| formula | symmetry | method | remark | result | observed |
|---|---|---|---|---|---|
| tetragonal Ba2Pb6Se5S3 | I4/mmm | hybrid DFT (HSE06) | - | mass per unit volume 6.918 g/cm^3; average nearest-neighbor distance 3.022 Å; lattice constant a 6.223 Å; lattice constant c 24.90 Å; average nearest-neighbor distance around S (CN = 6) 3.094 Å; average nearest-neighbor distance around Se (CN = 6) 3.123 Å | - |
| CuSnO3 | R-3 | DFT (r2SCAN) | - | mass per unit volume 6.763 g/cm^3; average nearest-neighbor distance 2.046 Å; lattice constant a 5.299 Å; average nearest-neighbor distance around Cu (CN = 6) 2.124 Å | - |
| monoclinic Fe2PtCo5Ni | Cm | DFT (PBEsol) | - | mass per unit volume 10.90 g/cm^3; average nearest-neighbor distance 2.446 Å; lattice constant a 7.945 Å; lattice constant b 3.539 Å; lattice constant c 7.555 Å; interaxial angle β in the conventional cell 108.8 ° | - |
| triclinic ordered Ta0.25Nb0.75Ir2 | P1 | DFT (r2SCAN) | - | mass per unit volume 17.97 g/cm^3; average nearest-neighbor distance 2.717 Å; lattice constant a 4.815 Å; lattice constant b 6.344 Å; lattice constant c 6.797 Å; average nearest-neighbor distance around Ta (CN = 12) 2.810 Å | - |
| SnPbTi2O6 | I4mm | hybrid DFT (HSE06) | - | mass per unit volume 6.359 g/cm^3; average nearest-neighbor distance 1.954 Å; lattice constant a 5.373 Å; lattice constant c 9.366 Å; average nearest-neighbor distance around Pb (CN = 8) 2.651 Å; average nearest-neighbor distance around Sn (CN = 8) 2.601 Å | - |
| cubic WN2 (tungsten dinitride) | Fm-3m | DFT (r2SCAN) | doubtful | mass per unit volume 11.95 g/cm^3 | WN2 (hexagonal): density = 7700 kg/m³ |
| orthorhombic Ti4Pd3Pt | Fmm2 | DFT (r2SCAN) | - | mass per unit volume 9.472 g/cm^3; average nearest-neighbor distance 2.716 Å; lattice constant a 5.553 Å; lattice constant b 9.171 Å; lattice constant c 9.718 Å; average nearest-neighbor distance around Pt (CN = 12) 2.793 Å | - |
| tetragonal MgBePb2As4 | I-4 | DFT (r2SCAN) | - | mass per unit volume 5.936 g/cm^3; average nearest-neighbor distance 2.433 Å; lattice constant a 5.885 Å; lattice constant c 12.07 Å; average nearest-neighbor distance around Pb (CN = 4) 2.728 Å | - |
| orthorhombic Sr2Au3 | Cmcm | DFT (r2SCAN) | - | mass per unit volume 9.291 g/cm^3; average nearest-neighbor distance 2.975 Å; lattice constant a 4.093 Å; lattice constant b 28.93 Å; lattice constant c 4.626 Å; average nearest-neighbor distance around Sr (CN = 7) 3.288 Å | - |
| SrCaRuGa | Pm | DFT (r2SCAN) | - | mass per unit volume 3.979 g/cm^3; average nearest-neighbor distance 2.804 Å; average nearest-neighbor distance around Sr (CN = 6) 3.228 Å; average nearest-neighbor distance around Ca (CN = 6) 3.110 Å | - |
| YSc2Ti3Pt3 | Amm2 | DFT (r2SCAN) | - | mass per unit volume 8.705 g/cm^3; average nearest-neighbor distance 2.634 Å; lattice constant a 4.499 Å; lattice constant b 11.65 Å; lattice constant c 6.609 Å; average nearest-neighbor distance around Sc (CN = 15) 3.205 Å | - |
| orthorhombic ordered Hf3Te0.5S0.5 | I222 | DFT (r2SCAN) | - | mass per unit volume 12.48 g/cm^3; average nearest-neighbor distance 2.710 Å; lattice constant a 5.341 Å; lattice constant b 10.58 Å; lattice constant c 11.59 Å; average nearest-neighbor distance around Te (CN = 9) 2.932 Å | - |
| triclinic Mg4ZnCd3S8 | P1 | hybrid DFT (HSE06) | - | mass per unit volume 3.364 g/cm^3; average nearest-neighbor distance 2.436 Å; lattice constant a 7.713 Å; lattice constant b 7.717 Å; lattice constant c 8.104 Å; average nearest-neighbor distance around Cd (CN = 4) 2.538 Å | - |
| monoclinic ordered CoSi0.25Ge0.75 | Cm | DFT (r2SCAN) | - | mass per unit volume 8.001 g/cm^3; average nearest-neighbor distance 2.359 Å; lattice constant a 11.25 Å; lattice constant b 3.739 Å; lattice constant c 4.844 Å; interaxial angle β in the conventional cell 101.0 ° | - |
| Rh3InGaS2 | R-3m | DFT (r2SCAN) | - | mass per unit volume 7.810 g/cm^3; average nearest-neighbor distance 2.394 Å; lattice constant a 5.639 Å; lattice constant c 12.91 Å; average nearest-neighbor distance around In (CN = 6) 2.788 Å; average nearest-neighbor distance around Ga (CN = 6) 2.698 Å | - |
| monoclinic KRhSeS | C2/m | hybrid DFT (HSE06) | - | mass per unit volume 4.895 g/cm^3; average nearest-neighbor distance 2.623 Å; lattice constant a 15.64 Å; lattice constant b 3.728 Å; lattice constant c 6.449 Å; interaxial angle β in the conventional cell 114.0 ° | - |